Simulation summary

The point defect W_Pt in Cr3Si-type Nb3Pt (substitution level 1/8) was studied in r²SCAN+SOC, where its N(E) within ~0.4 eV of EF equals 0.916 states/eV per atom.
Within r²SCAN+rVV10, a neutral Pd vacancy in Y2Pt2Pd4B (I4/mmm) (36-atom cell) is found to have a N(E) within ~0.4 eV of EF of 0.323 states/eV per atom.
Within GGA-PBEsol, the point defect In_Ge (site 2 of 2) in Zn3Ga2Ge3N8 (Cmm2) (substitution level 1/6) is found to have a N(E) within ~0.4 eV of EF of 0.147 states/eV per atom.
AlIn3B4Sb6As2 (Cm) was studied in r²SCAN+rVV10, where its N(E) within ~0.4 eV of EF equals 0.121 states/eV per atom and its E_mix (ref. In2B2Sb3As and Al2B2Sb3As, both P3m1) equals 6.029 meV atom⁻¹.